La2Ga3Al5 (P-4m2) was studied in r2SCAN meta-GGA, where its real part of the dielectric function at 633 nm equals -6.2 and its imaginary dielectric function ε$_{2}$(633 nm) equals 26.